{"formula": "hexagonal Ta2V3Rh", "sg": "P63/mmc, no. 194", "case": "Ti substitutional on Ta, on 1 of 12 sublattice sites", "xc": "PET-OMat-S (machine-learned potential)", "substitutional energy [eV]": -0.04}
{"formula": "monoclinic Ga2SSeTe", "sg": "Cc, no. 9", "case": "As substitutional on Se, on 1 of 6 sublattice sites", "xc": "WC", "remark": "doubtful: it includes the strain energy of another functional's geometry", "substitutional energy [eV]": 1.54}
{"formula": "triclinic TaMo3Se7Te", "sg": "P1, no. 1", "case": "P substitutional on Se (site 1 of 7), on 1 of 14 sublattice sites", "xc": "r2SCAN+D3(BJ)-ATM+SOC", "remark": "doubtful: it includes the strain energy of another functional's geometry", "substitutional energy [eV]": 1.27}
{"formula": "rhombohedral AgBiTe2 (silver bismuth telluride)", "sg": "R-3m, no. 166", "case": "Sb substitutional on Te, on 1 of 14 sublattice sites", "xc": "DFT (LDA)", "remark": "doubtful: it includes the strain energy of another functional's geometry", "substitutional energy [eV]": 0.55}
{"formula": "BaLaAl2Ge2", "sg": "P-3m1", "case": "Ni substituting for Al, 1 in 8", "xc": "PET-OMat-S (machine-learned potential)", "substitutional energy [eV]": -0.26}
{"formula": "Cd6STe5", "sg": "C222", "case": "Sb substituting for Te (site 1 of 3), 1 in 20", "xc": "PET-OMat-S (machine-learned potential)", "substitutional energy [eV]": 1.27}
{"formula": "trigonal YSc2Al3N6", "sg": "P-3m1, no. 164", "case": "P substitutional on N (next to 6 Al), on 1 of 24 sublattice sites", "xc": "DFT-r2SCAN", "remark": "doubtful: it includes the strain energy of another functional's geometry", "substitutional energy [eV]": 3.75}
{"formula": "monoclinic Ti4VGe3", "sg": "C2/c, no. 15", "case": "Mo substitutional on vanadium, on 1 of 4 sublattice sites", "xc": "DFT-r2SCAN", "substitutional energy [eV]": 0.17}
{"formula": "rhombohedral ordered In0.25Al0.75As0.375Sb0.625", "sg": "R3m, no. 160", "case": "Te substitutional on Sb (site 5 of 5), on 1 of 15 sublattice sites", "xc": "r2SCAN+D3(BJ)-ATM+SOC", "remark": "doubtful: it includes the strain energy of another functional's geometry", "substitutional energy [eV]": 0.53}
{"formula": "tetragonal CdAs2 (cadmium diarsenide)", "sg": "I4122, no. 98", "case": "Mg substitutional on Cd, on 1 of 8 sublattice sites", "xc": "r2SCAN+rVV10", "substitutional energy [eV]": -0.84}
{"formula": "tetragonal FePt3", "sg": "P4/mmm, no. 123", "case": "Hf substitutional on Fe, on 1 of 8 sublattice sites", "xc": "DFT-r2SCAN", "remark": "doubtful", "substitutional energy [eV]": -3.31}
{"formula": "Ba2SnBi2", "sg": "Cc", "case": "Sr substituting for Ba (7-fold site), 1 in 12", "xc": "DFT-HSE06", "substitutional energy [eV]": 0.31}
{"formula": "monoclinic Zr2NiSi2", "sg": "C2/m, no. 12", "case": "Ge substitutional on Si (4-fold site), on 1 of 12 sublattice sites", "xc": "MACE-MPA-0 (machine-learned potential)", "substitutional energy [eV]": 0.44}
{"formula": "trigonal Co2AlSi2", "sg": "P-3m1, no. 164", "case": "In substitutional on Al, on 1 of 9 sublattice sites", "xc": "DFT-HSE06", "substitutional energy [eV]": 2.31}
{"formula": "Si3CGe2", "sg": "C2221", "case": "B substituting for C, 1 in 4", "xc": "DFT-HSE06", "substitutional energy [eV]": 0.22}
{"formula": "Ca2Al2O5", "sg": "Ima2", "case": "Zn substituting for Al (6-fold site), 1 in 8", "xc": "DFT (LDA)", "remark": "doubtful: it includes the strain energy of another functional's geometry", "substitutional energy [eV]": 6.04}
{"formula": "rhombohedral Sc4Rh2CoZn", "sg": "R-3m, no. 166", "case": "Ag substitutional on Rh, on 1 of 8 sublattice sites", "xc": "PET-OMat-S (machine-learned potential)", "substitutional energy [eV]": 1.42}
{"formula": "tetragonal ScRhGaAl4", "sg": "P4/mmm, no. 123", "case": "In substitutional on Al, on 1 of 16 sublattice sites", "xc": "rev-vdW-DF2", "remark": "doubtful: it includes the strain energy of another functional's geometry", "substitutional energy [eV]": 0.77}
{"formula": "triclinic Cu2ZnSnSSe3", "sg": "P1, no. 1", "case": "Pb substitutional on Sn, on 1 of 4 sublattice sites", "xc": "MACE-MPA-0+D3(BJ) (machine-learned potential)", "substitutional energy [eV]": 0.78}
{"formula": "2H-niobium diselenide", "case": "I substitutional on Se, on 1 of 16 sublattice sites", "xc": "rVV10", "substitutional energy [eV]": -0.38}
{"formula": "tetragonal CaLa5", "sg": "P4/mmm, no. 123", "case": "Zr substitutional on Ca, on 1 of 4 sublattice sites", "xc": "DFT-PBEsol", "substitutional energy [eV]": 0.81}
{"formula": "orthorhombic BaCu3InS4", "sg": "Ama2, no. 40", "case": "Zn substitutional on In, on 1 of 4 sublattice sites", "xc": "DFT-r2SCAN", "substitutional energy [eV]": 0.09}
{"formula": "tetragonal MgBeSi2P4", "sg": "I-4, no. 82", "case": "Pb substitutional on Si (site 2 of 2), on 1 of 10 sublattice sites", "xc": "DFT-HSE06", "remark": "doubtful: it includes the strain energy of another functional's geometry", "substitutional energy [eV]": 1.34}
{"formula": "monoclinic ordered InP0.25As0.75", "sg": "Pm, no. 6", "case": "Si substitutional on P, on 1 of 4 sublattice sites", "xc": "DFT-PBEsol", "remark": "doubtful", "substitutional energy [eV]": 1.44}
{"formula": "tetragonal Ba3VO5", "sg": "I4/mcm, no. 140", "case": "La substitutional on Ba (10-fold site), on 1 of 12 sublattice sites", "xc": "SCAN+rVV10", "remark": "doubtful: it includes the strain energy of another functional's geometry", "substitutional energy [eV]": 0.31}
{"formula": "β-gallium(II) sulfide", "sg": "P63/mmc, no. 194", "case": "Ge substitutional on S, on 1 of 16 sublattice sites", "xc": "TM", "remark": "doubtful: it includes the strain energy of another functional's geometry", "substitutional energy [eV]": 3.43}
{"formula": "tetragonal Ti3Ge", "sg": "I4/mmm, no. 139", "case": "Al substitutional on Ge, on 1 of 9 sublattice sites", "xc": "DFT-PBEsol", "substitutional energy [eV]": 0.72}
{"formula": "rhombohedral SrMgS2O8", "sg": "R-3, no. 148", "case": "F substitutional on O (3-fold site), on 1 of 24 sublattice sites", "xc": "SevenNet-0+D3(BJ) (machine-learned potential)", "substitutional energy [eV]": 0.86}
{"formula": "hexagonal lanthanum bromide", "sg": "P63/m, no. 176", "case": "Se substitutional on Br, on 1 of 18 sublattice sites", "xc": "DFT-r2SCAN", "substitutional energy [eV]": 2.34}
{"formula": "monoclinic WAs2 (tungsten diarsenide)", "sg": "C2/m, no. 12", "case": "N substitutional on As (6-fold site), on 1 of 24 sublattice sites", "xc": "DFT-PBEsol", "substitutional energy [eV]": 1.28}
{"formula": "orthorhombic ZnGeN2", "sg": "Pna21", "case": "W substituting for Zn, 1 in 8", "xc": "WC", "remark": "doubtful: it includes the strain energy of another functional's geometry", "substitutional energy [eV]": 4.84}
{"formula": "monoclinic TiS3 (titanium trisulfide)", "sg": "P21/m, no. 11", "case": "Pd substitutional on Ti, on 1 of 8 sublattice sites", "xc": "DFT-HSE06", "remark": "doubtful: it includes the strain energy of another functional's geometry", "substitutional energy [eV]": 4.84}